DFT results

DFT (r2SCAN) run on Hf2Rh3Al (P-3m1) finished: 5d-projected local density of states at the Fermi level per eV per hafnium atom = 0.45, 4d-projected local density of states at the Fermi level per eV per rhodium atom = 0.51, 3p-projected local density of states at the Fermi level per eV per aluminum atom = 0.28
DFT (r2SCAN) run on TaCoIrZn (F-43m) finished: Bader volume averaged over Ta sites = 12.7 Å^3, Bader volume averaged over Co sites = 12.3 Å^3, Bader volume averaged over Ir sites = 20.3 Å^3, Bader volume averaged over Zn sites = 11.0 Å^3
DFT (r2SCAN) run on Na2PbF6 (P4_2/mnm) finished: Pb 6s orbital occupancy per atom = 0.8, occupied Pb 6s band centre relative to the VBM = -5.49 eV, Pb 6p orbital occupancy per atom = 0.7, occupied Pb 6p band centre relative to the VBM = -2.32 eV, F 2p orbital occupancy per atom = 5.6, occupied F 2p band centre relative to the VBM = -0.88 eV
DFT (r2SCAN) run on Nd2Fe17N3 (R-3m) finished: net non-4f magnetic moment = 44.80 μB per formula unit, magnetization μ₀M without 4f moments = 1.85 T, percent spin polarization at the Fermi level excluding 4f moments = 3
r²SCAN+rVV10 run on AgPdCl3 (C2/m) finished: distance to the convex hull = 34 meV atom⁻¹, atomisation energy per atom = 2.97 eV per atom, mass per unit volume = 4.83 g cm⁻³
DFT (r2SCAN) run on Mg2Ta2FeCoIr2 (P-4m2) finished: 5d-projected local density of states at the Fermi level per eV per tantalum atom = 0.31, 3d-projected local density of states at the Fermi level per eV per iron atom = 1.16, 3d-projected local density of states at the Fermi level per eV per cobalt atom = 0.16, 5d-projected local density of states at the Fermi level per eV per iridium atom = 0.25
DFT (r2SCAN) run on Ba3Ni2P4 (C2/m) finished: Bader volume averaged over Ba sites = 27.2 Å^3, Bader volume averaged over Ni sites = 14.9 Å^3, Bader volume averaged over P sites = 26.0 Å^3
r²SCAN+rVV10 shifted to the HSE06 gap run on Fr2TlScBr6 (Fm-3m) finished: direct absorption onset at α = 10 μm⁻¹ = 4.78 eV, α_dir(589 nm) = 0.00 per μm, photovoltaic efficiency limit of a 0.5 μm film from direct optical transitions = 0.0 %
r²SCAN shifted to the HSE06 gap run on CaCd2O3 (P-3m1) finished: ordinary index no at 589 nm (E ⊥ c) = 2.19, n (E ∥ c, λ = 589 nm) = 2.16
r²SCAN+rVV10 run on Y6FeTe2 (P-62m) finished: V/N = 26.9 Å^3/atom
DFT (r2SCAN) run on RbTa(AsO4)2 (C2/m) finished: As 4p orbital occupancy per atom = 1.2, occupied As 4p band centre relative to the VBM = -4.54 eV, O 2p orbital occupancy per atom = 4.9, occupied O 2p band centre relative to the VBM = -2.32 eV
r²SCAN shifted to the HSE06 gap run on Mn2GeTe2F2 (P-4m2) finished: refractive index in the long-wavelength limit = 3.62, high-frequency dielectric constant ε∞ = 13.1, refractive index at 589 nm = 3.66, birefringence in the long-wavelength limit = 0.084, double refraction for 589 nm light = 0.935, direct absorption onset at α = 1 μm⁻¹ = 0.81 eV
r²SCAN+rVV10 run on C12H15ClN2O5 (P-1) finished: electron effective mass m* = 23.00 m_0
r²SCAN+rVV10 run on KErTe4 (P4/nbm) finished: in-plane (ab) hole effective mass = 0.25 m_0, mh* along c = 21 m_0
DFT (r2SCAN) run on Mn3Al2Ge (Cmmm) finished: normalized volume derivative of the magnetic moment, (V/M)(dM/dV) = 0.88, inverse volume compressibility = 103 GPa
DFT (r2SCAN) run on Ta5Ga (Cmmm) finished: D(EF) with spin-orbit interaction = 0.96 per eV per atom